monoclinic Pt8Cu2Al (C2/m, no. 12)
functional: r2SCAN meta-GGA
minimum Pt–Cu interatomic distance: 2.65 Å
nearest-neighbour Pt–Pt distance: 2.68 Å
minimum Pt–Al interatomic distance: 2.69 Å

monoclinic Zr3Zn2Al4 (C2/m, no. 12)
functional: r2SCAN meta-GGA
minimum Zn–Al interatomic distance: 2.48 Å
minimum Zr–Al interatomic distance: 2.96 Å

Pd4Ag3Bi2 (P-3m1)
functional: r2SCAN meta-GGA
minimum Pd–Bi interatomic distance: 2.83 Å
nearest-neighbour Ag–Ag distance: 2.84 Å
minimum Pd–Ag interatomic distance: 2.85 Å

monoclinic ZrTi4Ru (C2/m, no. 12)
functional: r2SCAN meta-GGA
minimum Ti–Ru interatomic distance: 2.52 Å
minimum Zr–Ru interatomic distance: 2.79 Å

monoclinic TiNbZn (C2/m, no. 12)
functional: r2SCAN meta-GGA
nearest-neighbour Zn–Zn distance: 2.73 Å
nearest-neighbour Nb–Nb distance: 2.74 Å
nearest-neighbour Ti–Ti distance: 2.74 Å

KGa(SO4)2 (C2/m)
functional: r2SCAN meta-GGA
minimum S–O interatomic distance: 1.44 Å
minimum Ga–O interatomic distance: 1.93 Å
minimum K–O interatomic distance: 2.82 Å

ScZrAu4 (P4/mmm)
functional: r2SCAN meta-GGA
nearest-neighbour Au–Au distance: 2.87 Å
minimum Sc–Au interatomic distance: 2.90 Å
minimum Zr–Au interatomic distance: 2.91 Å

BaLa7Mn8O24 (Pm-3m)
functional: r²SCAN+U
minimum Mn–O interatomic distance: 1.95 Å
minimum La–O interatomic distance: 2.67 Å
minimum Ba–O interatomic distance: 2.85 Å